Simulation summary

Q: What does rev-vdW-DF2 give for the band of the rock of CH3 bonded to C (mixed with the rock of CH2 bonded to C and N; the 4th highest in wavenumber of 4 such; one mode per cell) at the reacting site after the step Hf(NEtMe)4 → Hf(NEtMe)3* + NEtMe* on bare β-Si3N4(0001) (1.5 nm² cell) (remark: such values missed their lab check in r2SCAN+rVV10; the product may have lower forms)?
A: The harmonic wavenumber is 773 cm-1.

Task: estimate the r²SCAN result for N on Si's site with added H near the interface of pseudomorphic Si0.75Ge0.25 on Si(001) (d_int = 3.7 Å (in Si, from interface #1)) (remark: one site in one model; not checked against measurements).
Answer: passivation reaction energy (negative if exothermic) exchanging atoms with H2 molecules (Fermi level at mid-gap of Si0.75Ge0.25) -0.60 eV

Q: What does LAK on r2SCAN geometries give for a Ga atom (bonded to 4 O; 3.15 Å from the defect) at interstitial H (charge -1; as H on metal; nearest metals In at 1.9 Å, Zn at 1.9 Å, Zn at 2.4 Å, In at 2.5 Å and Ga at 3.2 Å) in amorphous In-Ga-Zn oxide (In:Ga:Zn = 5:1:6) (remark: such values missed their lab check; a learned potential made the glass; usually not the lowest form at this charge)?
A: The quadrupole coupling C_Q of ⁷¹Ga is -18.3 MHz.

Q: What does harmonic transition-state theory on rev-vdW-DF2 give for the dissociation of adsorbed SiH into adsorbed H and adsorbed Si on the Si-terminated Mo5Si3(110) surface (remark: this method missed its lab check on barriers)?
A: The log10 of the forward rate constant in s⁻¹ (200 °C) is 9.8, the log10 of the forward rate constant in s⁻¹ (300 °C) is 10.4, the log10 of the forward rate constant in s⁻¹ (400 °C) is 10.8 and the log10 of the backward rate constant in s⁻¹ (300 °C, per site at unit coverages) is 10.3.

Task: estimate the r2SCAN-D4//ωB97X-D3(BJ) result for the gas-phase dissociative electron attachment e⁻ + HfF4(thf) → HfF3(thf)⁻ + F (thf: tetrahydrofuran) (remark: not checked against measurements).
Answer: thermochemical threshold energy at 0 K 6.58 eV

Task: estimate the HSE result for polar orthorhombic (Pca21) ZrO2 with Y on 3.12% of the cation sites and Nb on 3.12% of the cation sites (stress-free, one quasi-random Zr30YNbO64 cell).
Answer: mean static permittivity (at fixed strain) 25.4, static permittivity along the long axis a (at fixed strain) 21.3, static permittivity along b (at fixed strain) 27.4 and static permittivity along the polar axis c (at fixed strain) 27.3

Task: estimate the r2SCAN with semicore states result for an O atom (bonded to 3 In at 2.09 to 2.14 Å) in amorphous InGaZnO4 of low density (5.24 g/cm³) (defect-free, quenched sample 5) (remark: such values missed their lab check; a learned potential made the glass).
Answer: quadrupole coupling C_Q of ¹⁷O 6.32 MHz

Q: What does transition-state theory on RPBE//r2SCAN+rVV10 give for the reaction BCl3 → BCl2* + Cl* (dissociative adsorption) on bare Cu(111) (0.88 nm² cell) (remark: r2SCAN+rVV10 missed its lab check on barriers)?
A: The log10 of the rate of crossing the barrier in s⁻¹ (from the gas at 1 Torr, per free site, 100 °C) is -12.4, the log10 of the rate of crossing the barrier in s⁻¹ (from the gas at 1 Torr, per free site, 200 °C) is -9.3, the log10 of the rate of crossing the barrier in s⁻¹ (from the gas at 1 Torr, per free site, 300 °C) is -7.3 and the log10 of the rate of crossing the barrier in s⁻¹ (from the gas at 1 Torr, per free site, 400 °C) is -5.8.

Task: estimate the r²SCAN result for B-doped zinc-blende Al0.67Sc0.33N (16.7% of cations replaced) (fully relaxed Al24Sc16B8N48 supercell, one special quasi-random structure) (remark: not checked against measurements).
Answer: energy relative to the wurtzite phase 119.4 meV per formula unit

Q: What does GGA-PBEsol give for wz-AlN with a cation-site Gd concentration of 16.7% ((0001) thin film, in-plane biaxial strain +2%, one Al40Gd8N48 quasirandom supercell, homogeneous ferroelectric switching along the path through the planar h-BN-like configuration) (remark: the same calculation in r2SCAN+rVV10 missed its lab check; real films switch at far lower fields)?
A: The intrinsic coercive field from the path's steepest slope (forward) is 24.1 MV/cm and the intrinsic coercive field from the path's steepest slope (backward) is 23.7 MV/cm.

Task: estimate the rev-vdW-DF2 result for CH2 adsorbed on Ir(111), with a quarter layer of O in fcc hollows (2×2) (coverage 0.98 per nm², intact) (remark: partly dissociated, with a bond stretched by over 18%; at best metastable, as a reacted form is lower in r2SCAN+rVV10).
Answer: shortest bond from adsorbate C to surface Ir 2.03 Å

Q: What does LAK on r2SCAN geometries give for a Zn atom (bonded to 3 O and 1 H; to 4 O without the defect; 1.71 Å from the defect) at an O vacancy holding two H (charge 0; as two H on metals; the missing O was bonded to 2 Ga and 1 Zn; nearest metals Ga at 1.7 Å, Zn at 2.0 Å, Ga at 2.0 Å, Ga at 3.1 Å and In at 3.4 Å) in amorphous In-Ga-Zn oxide (In:Ga:Zn = 1:3:2) (remark: such values missed their lab check; a learned potential made the glass)?
A: The quadrupole coupling C_Q of ⁶⁷Zn is 20.8 MHz.

Q: What does optB88-vdW//r2SCAN+rVV10 give for the reaction O-H* + Mo(NtBu)2(NMe2)2 → O-Mo(NtBu)2(NMe2)* + HNMe2 (Mo(NtBu)2(NMe2)2 = bis(tert-butylimido)bis(dimethylamido)molybdenum) at a full inhibitor layer of aniline (bound by aniline + OH* → C6H6N* + H2O; 4.5 per nm²) on amorphous Al2O3 surface bearing 7.2 OH groups per nm² (A = 1.11 nm² per cell) (remark: not checked against measurements; a surface atom is drawn up, over an unknown barrier; from a constrained structure, not a true saddle; one patch of a glass that a learned potential made; the slab has a lower form)?
A: The transition-state energy (relative to the separated reactants) is 9.73 eV and the shift of the transition-state energy by the inhibitor (inhibited less uninhibited surface, each at its best site) is 11.01 eV.

Q: What does rev-vdW-DF2 give for Rh(C2H4)2 adsorbed on Si-terminated MnP-type RhSi(011) (axes b < a < c) (remark: this method missed its lab check)?
A: The formation energy (against Rh(s), CH4(g) and H2(g)) is 2.74 eV.

Q: What does HISS give for interstitial Ta in 4H-SiC [P63mc] (net spin 1 μB at charge +4 and 0 μB at charge +3) (remark: the same atoms are lower as another defect; an unsure charge correction; such values missed their lab check)?
A: The relaxation energy (charge +4, from the geometry of charge +3) is 0.49 eV, the Huang Rhys factor (charge +4, from the geometry of charge +3) is 19, the effective phonon energy (charge +4, along the +4/+3 configuration coordinate) is 23 meV, the relaxation energy (charge +3, from the geometry of charge +4) is 0.55 eV, the Huang Rhys factor (charge +3, from the geometry of charge +4) is 19 and the effective phonon energy (charge +3, along the +4/+3 configuration coordinate) is 25 meV.

Q: What does harmonic transition-state theory on RPBE//rev-vdW-DF2 give for the surface reaction Al(CH3)Cl_ads → AlCl_ads + CH3_ads over Co(0001) (remark: no saddle, as the path falls straight to the products)?
A: The log10 of the forward rate constant in s⁻¹ (200 °C) is 7.5, the log10 of the forward rate constant in s⁻¹ (300 °C) is 8.2, the log10 of the forward rate constant in s⁻¹ (400 °C) is 8.7 and the log10 of the backward rate constant in s⁻¹ (300 °C, per site at unit coverages) is 8.5.